First-principles data

Li2TlBiO4 (space group No. 121) | GAM (remark: doubtful: it relaxed to a cell whose proportions differ from the given one's by over 8%) | Debye characteristic temperature from elastic data: 197.2 K
Cs2RuBr5Cl (space group No. 107) | MACE-MPA-0 (machine-learned potential) | Debye characteristic temperature from elastic data: 111.0 K
AuGaSe2 (space group No. 5) | DFT (PBEsol) | Debye characteristic temperature from elastic data: 161.0 K
TiTaSi2 (space group Pmc21) | DFT (PBEsol) | Debye characteristic temperature from elastic data: 488.6 K
PtPdAg4 (space group No. 47) | hybrid DFT (HSE06) | Debye characteristic temperature from elastic data: 235.0 K
V2PtSi2 (space group No. 71) | DFT (PBEsol) | Debye characteristic temperature from elastic data: 397.4 K
Mg2CdZnS4 (space group No. 121) | hybrid DFT (HSE06) | Debye characteristic temperature from elastic data: 313.9 K
Al4SnSiS2 (space group No. 82) | DFT (PBEsol) | Debye characteristic temperature from elastic data: 369.0 K
FeNi2Te4 (space group No. 12) | DFT (PBEsol) | Debye characteristic temperature from elastic data: 290.7 K
ScAuO2 (space group No. 166) | DFT (PBEsol) | Debye characteristic temperature from elastic data: 320.1 K
CdBeSSe (space group No. 115) | DFT (PBEsol) | Debye characteristic temperature from elastic data: 303.1 K
BaAuH3 (space group No. 160) | SG4 | Debye characteristic temperature from elastic data: 187.5 K